First-principles data

formula  case  method  remark  quadrupole coupling C_Q of ¹⁷O [MHz]
a-InGaZnO4  O atom (bonded to 1 In, 1 Ga and 1 Zn; 3.37 Å from the defect) at an O vacancy holding two H (charge 0; as two H on metals; the missing O was bonded to 2 In and 1 Ga; nearest metals In at 2.0 Å, Ga at 2.0 Å, In at 2.9 Å, Ga at 3.6 Å and Ga at 3.9 Å)  HSE06 on r2SCAN geometries  such values missed their lab check; a learned potential made the glass; includes a lasting rearrangement of the glass  6.19